Computed values

[r2SCAN+SOC] Ti3MoC4 [I4/mmm]: mean atomic volume = 10.1 A^3/atom